DFT results

At the ωB97M-V//ωB97X-D3(BJ) level, the gas-phase dissociative electron attachment e⁻ + VO(OiPr)3 → V(OiPr)3 + O⁻ (remark: not checked against measurements) shows a thermochemical threshold at 0 K of 4.36 eV.

According to r²SCAN+rVV10, a free-standing (110) film of 6 cation layers cut from tetragonal (P42/nmc) Hf0.5Zr0.5O2 (indexed on a 3.6 × 3.6 × 5.2 Å cell, Hf and Zr in alternate planes, with 1 × (3 O replaced by 2 N) on each face per 26 Å² cell) (remark: not checked against measurements; the film left that phase as it relaxed, and what it became depends on the search; the k-mesh can miss a band edge) has an ionisation potential referenced to the higher of the two faces' vacuum levels of 6.93 eV, an ionisation energy I measured to the lower of the slab's two vacuum levels of 6.88 eV, an E_vac − E_CBM at the surface with the higher vacuum level of 3.45 eV, a χ (surface with lower E_vac) of 3.40 eV and a calculated electronic band gap (counting any surface states) of 3.48 eV.

According to ωB97M-V//ωB97X-D3(BJ), the gas-phase dissociation GaH2(OSiMe3)⁺ → GaH(OSiMe3)⁺ (rearranged) + H (remark: not checked against measurements) has a reaction energy for dissociation at 0 K of 1.18 eV.

According to ωB97M-V/SMD//B3LYP-D4 with 12 explicit outer waters, [NbO(OH)₄(H₂O)]− in water (singlet with an octahedral ligand arrangement) has a mean net charge of the outer water shell from IAO population analysis of -0.29 e.

At the r²SCAN+rVV10 level, a top Hf atom (originally bonded to 4 O and 3 Cl) carrying 2 CH3CN on chlorinated m-HfO₂(-111) with 9.2 Cl/nm² (1.31 nm² surface cell) (remark: a state may be metastable; includes the strain of a crowded layer) shows a Hf Bader charge of 2.54 e, a net Bader charge of all ligands of 0.10 e, an outward displacement of the Hf atom of 4.79 Å, a length of the shortest bond between Hf and a surface atom of 2.55 Å and a residual coordination number of the Hf atom to the surface of 1.

At the r2SCAN meta-GGA level, oxygen vacancy with incorporated sulfur near the interface between amorphous Al₂O₃ and the amorphous InGaZnO₄ beneath it (depth in a-Al₂O₃ = 0.6 Å, relative to interface 1) (remark: one site in one model; includes a wider rearrangement of the stack; the same calculation in HSE06 missed its lab check) shows an ε(+2/0) − E_VBM, a-InGaZnO₄ of 1.16 eV.

According to PBE0-D3(BJ) on r²SCAN+rVV10 geometries, the reaction Si-CH3 + H2O → Si-OH + CH4 of one molecule with one Si-CH3 bond in methyl-terminated OSG (SiCOH) with Me/Si = 1.0 (Si₂₂C₂₂O₃₃H₆₆ cell) (for one 1.85 Å Si–C bond selected for low transition-state energy, attacked Si coordinated by 2 O and 2 C, leaving C by 3 H and 1 Si, at 111°, 111° and 113° to the breaking bond) (remark: not checked against measurements; the glass is a bond-switching model) has an energy of the pre-reaction complex relative to the gas-phase molecule and the bare glass of -0.41 eV.

At the r²SCAN+rVV10 level, an F atom (bonded to Al of the surface; F-surface Al 1.66 Å) of reacted MoF6 (split into F4Mo (on Al and O) and 2 × F (on Al)) on bare α-Al2O3(0001) (coverage 0.73 per nm²) (remark: other products may be lower) shows a z − z(top heavy atom of the adsorbate-free surface) of 2.2 Å.